[r2SCAN+rVV10] individual Ti atom on the (100) surface of Ta: distance to the closest Ta atom at the energetically most favorable site = 2.76 Å, vertical adatom height in the most favourable adsorption site, referenced to the clean surface's outermost atom = 1.65 Å, Bader charge at the most stable site = 0.34 e, adatom local spin magnetic moment, magnitude, by Hirshfeld analysis at the energetically most favorable site = 1.65 μ_B